DFT results

With ωB97X-D3(BJ), we obtain for gaseous Si(CH3)3(NHSiH2OSiH2OSiH2OSi(CH3)3) a magnitude of the dipole moment of 1.65 D. With ωB97M-V without VV10//ωB97X-D3(BJ), we obtain for gaseous AlBr3(NCMe) (name: (acetonitrile)tribromoaluminium) a permanent electric dipole moment of 9.89 D. With ωB97M-V without VV10//ωB97X-D3(BJ), we obtain for gaseous TaCl2(NH2) (name: amidodichlorotantalum) (remark: a ground state's spin is unsure; spin-contaminated) a permanent electric dipole moment of 2.53 D. With scalar-relativistic r²SCAN, we obtain for a pair of neutral Co and Se atoms in vacuum (lowest electronic state found, positive if the Se end is positive) a dipole moment with the atoms 1.2 Å apart of -0.33 D, a dipole moment with the atoms 1.3 Å apart of -0.67 D, a dipole moment with the atoms 1.4 Å apart of -1.55 D, a dipole moment with the atoms 1.5 Å apart of -1.92 D, a dipole moment with the atoms 1.6 Å apart of -2.29 D and a dipole moment with the atoms 1.8 Å apart of -3.04 D. With PBE0-D3(BJ), we obtain for gaseous Ga(CH2tBu)Cl2 a total dipole moment of 3.44 D, an ε$_{HOMO}$ of -8.32 eV, a computed E$_{LUMO}$ − E$_{HOMO}$ of 7.21 eV, a zero-point correction of 398.9 kJ mol⁻¹, an absolute entropy at 298 K (standard state) of 446 J/(mol K) and a calculated harmonic wavenumber of the strongest IR absorption band of 420 1/cm. With rev-vdW-DF2, we obtain for gaseous Zr(C8H13O3)2(OiPr)2 (C8H13O3 has SMILES CC([O-])=CC(=O)OC(C)(C)C) (from the crystal with space group C2/c, 2 formula units per primitive cell, an ordered model of a disordered crystal) a dipole moment magnitude of 3.53 D and an average zirconium–oxygen bond length of 2.104 Å. Calculations on gaseous SiCl2(NMe3) (name: dichloro(trimethylamine)silicon) with ωB97M-V without VV10//ωB97X-D3(BJ) yield a permanent electric dipole moment of 6.07 D. With scalar-relativistic r²SCAN, we obtain for an isolated pair of neutral Sc and Ba atoms (lowest electronic state found, positive if the Ba end is positive) a dipole moment with the atoms 0.6 Å apart of -1.52 D, a dipole moment with the atoms 0.7 Å apart of -2.66 D, a dipole moment with the atoms 0.8 Å apart of -0.38 D, a dipole moment with the atoms 0.9 Å apart of 1.45 D, a dipole moment with the atoms 1 Å apart of 2.32 D and a dipole moment with the atoms 1.1 Å apart of 2.11 D. Calculations on gaseous P(iPr)Cl2 (name: dichloro(isopropyl)phosphine) with ωB97M-V without VV10//ωB97X-D3(BJ) yield a permanent electric dipole moment of 2.38 D. With ωB97M-V without VV10//ωB97X-D3(BJ), we obtain for gaseous WF2Cl (name: chlorodifluorotungsten) a permanent electric dipole moment of 0.08 D. With PBE0-D3(BJ), we obtain for gaseous Cu(hfac)(CNMe) (CNMe: methyl isocyanide, hfac: hexafluoroacetylacetonato) a total dipole moment of 8.30 D, an ε$_{HOMO}$ of -6.79 eV, a computed E$_{LUMO}$ − E$_{HOMO}$ of 4.77 eV, a zero-point correction of 300.9 kJ mol⁻¹, an absolute entropy at 298 K (standard state) of 591 J/(mol K) and a calculated harmonic wavenumber of the strongest IR absorption band of 2314 1/cm. With PBE0-D3(BJ), we obtain for gaseous Co(CO)4 a total dipole moment of 0.36 D, an ε$_{HOMO}$ of -7.06 eV, a computed E$_{LUMO}$ − E$_{HOMO}$ of 3.74 eV, a zero-point correction of 84.7 kJ mol⁻¹, an absolute entropy at 298 K (standard state) of 410 J/(mol K) and a calculated harmonic wavenumber of the strongest IR absorption band of 2121 1/cm. With scalar-relativistic r²SCAN, we obtain for a pair of neutral Be and Tl atoms in vacuum (lowest electronic state found, positive if the Tl end is positive) a dipole moment with the atoms 1 Å apart of 0.34 D, a dipole moment with the atoms 1.1 Å apart of 0.57 D, a dipole moment with the atoms 1.2 Å apart of 0.71 D, a dipole moment with the atoms 1.3 Å apart of 0.76 D, a dipole moment with the atoms 1.4 Å apart of 0.72 D and a dipole moment with the atoms 1.5 Å apart of 0.63 D. With PBE0-D3(BJ), we obtain for gaseous [BH2(NEt2)]2 a total dipole moment of 0.03 D, an ε$_{HOMO}$ of -7.34 eV, a computed E$_{LUMO}$ − E$_{HOMO}$ of 7.17 eV, a zero-point correction of 867.0 kJ mol⁻¹, an absolute entropy at 298 K (standard state) of 480 J/(mol K) and a calculated harmonic wavenumber of the strongest IR absorption band of 2533 1/cm. Calculations on gaseous SiH2ClN(CH3)2 with ωB97X-D3(BJ) yield a magnitude of the dipole moment of 2.21 D. With ωB97M-V without VV10//ωB97X-D3(BJ), we obtain for gaseous BH3(NH3) (name: amminetrihydridoboron) a permanent electric dipole moment of 5.32 D. With PBE0-D3(BJ), we obtain for gaseous InH2(SiMe3) a total dipole moment of 1.62 D, an ε$_{HOMO}$ of -6.63 eV, a computed E$_{LUMO}$ − E$_{HOMO}$ of 4.76 eV, a zero-point correction of 321.1 kJ mol⁻¹, an absolute entropy at 298 K (standard state) of 431 J/(mol K) and a calculated harmonic wavenumber of the strongest IR absorption band of 1754 1/cm. Calculations on gaseous WO2F2 (name: difluorodioxotungsten) with ωB97M-V without VV10//ωB97X-D3(BJ) yield a permanent electric dipole moment of 1.63 D. With scalar-relativistic r²SCAN, we obtain for an isolated pair of neutral S and Sn atoms (lowest electronic state found, positive if the Sn end is positive) a dipole moment with the atoms 0.6 Å apart of -1.05 D, a dipole moment with the atoms 0.7 Å apart of 3.04 D, a dipole moment with the atoms 0.8 Å apart of 3.03 D, a dipole moment with the atoms 0.9 Å apart of 2.03 D, a dipole moment with the atoms 1 Å apart of 1.16 D and a dipole moment with the atoms 1.1 Å apart of 0.49 D. Calculations on gaseous CaI2 (name: calcium diiodide) with ωB97M-V without VV10//ωB97X-D3(BJ) yield a permanent electric dipole moment of 0.00 D. Calculations on gaseous AlH2(N(CH3)2) with ωB97X-D3(BJ) yield a magnitude of the dipole moment of 1.06 D. Calculations on a pair of neutral Mn and Bi atoms in vacuum (lowest electronic state found, positive if the Bi end is positive) with scalar-relativistic r²SCAN yield a dipole moment with the atoms 2.4 Å apart of -3.11 D. With scalar-relativistic r²SCAN, we obtain for a pair of neutral Si and Te atoms in vacuum (lowest electronic state found, positive if the Te end is positive) a dipole moment with the atoms 1.2 Å apart of 2.29 D, a dipole moment with the atoms 1.3 Å apart of 1.95 D, a dipole moment with the atoms 1.4 Å apart of 1.70 D, a dipole moment with the atoms 1.5 Å apart of 1.51 D, a dipole moment with the atoms 1.6 Å apart of 1.33 D and a dipole moment with the atoms 1.8 Å apart of 0.88 D. Calculations on gaseous MoH(OSiH3)(MeCp)(CO)(NO) with ωB97X-D3(BJ) yield a magnitude of the dipole moment of 4.45 D.